1. CaGeO3 perovskite in Pnma: HSE06 calculated minimum direct band gap 4.06 eV
2. C$_6$H$_5$ON$_2$Cl in P2$_1$/c: HSE06+D3 formation enthalpy -0.20 eV atom⁻¹